With RPBE + harmonic transition-state theory on rescaled r²SCAN geometries and vibrations, we obtain for F_i diffusion in RuTi in Pm-3m (at 1 bar F2, assuming a dilute solution and no compound formation) (remark: not checked against measurements) a log10 of the permeability in atoms/(m s) (100 °C) of -4.3, a log10 of the permeability in atoms/(m s) (400 °C) of 5.5 and a log10 of the permeability in atoms/(m s) (800 °C) of 10.2.
Calculations on H_i diffusion in nickel disilicide (NiSi2) in Fm-3m (without tunneling correction, p(H2) = 1 bar, dilute limit assumed, compound formation ignored) with PBEsol + harmonic transition-state theory on rescaled r²SCAN geometries and vibrations (remark: not checked against measurements; reaching this path from the most stable site may cost more) yield a log10 of the permeability in atoms/(m s) (100 °C) of -2.3, a log10 of the permeability in atoms/(m s) (400 °C) of 7.4 and a log10 of the permeability in atoms/(m s) (800 °C) of 11.9.